Simulation summary

According to r2SCAN+rVV10, an unsupported (110) nanosheet comprising 6 cationic layers of t-ZrO2 (P42/nmc) (1 oxygen per 26 Å² of each face exchanged for 2 fluorine apiece, indices for lattice parameters 3.6, 3.6 and 5.2 Å) (remark: the same calculation in HSE06 missed its lab check; it may have no barrier to the lower form; only metastable; the k-mesh can miss a band edge) has an ionisation energy (from the bulk band edge, face with the higher vacuum level) of 8.53 eV and an ionisation energy (from the bulk band edge, face with the lower vacuum level) of 8.48 eV.

According to one-shot HSE06 on r2SCAN+rVV10 orbitals and geometries, a freestanding (-101)-oriented monoclinic HfO2 (P21/c) thin film with a thickness of 8 cation layers (in-plane cell optimized, areas taken as A0 (as cut), no surface passivation) (remark: this method missed its lab check; the k-mesh can miss a band edge) has an ionisation energy (from the bulk band edge, mean of both faces) of 7.86 eV.

According to r2SCAN+rVV10, a free-standing (001) film of 6 cation layers cut from β (C2/m) Ga2O3 (indexed on a 12.2 × 3.0 × 5.8 Å cell, 2×1 cell, with 1 × (O added as a peroxide) on each face per 37 Å² cell) (remark: the same calculation in HSE06 missed its lab check; the k-mesh can miss a band edge) has an ionisation energy (from the bulk band edge, mean of both faces) of 7.91 eV.

At the one-shot HSE06 on r2SCAN+rVV10 orbitals and geometries level, the 4-cation-layer unsupported (101) slab of anatase TiO2 (space group I41/amd) (2×1 in-plane cell, uptake of 2 NH3 per face per 39 Å²) (remark: not checked against measurements; sensitive to the arrangement of H; the k-mesh can miss a band edge) shows an ionisation energy (mean of both faces) of 5.38 eV.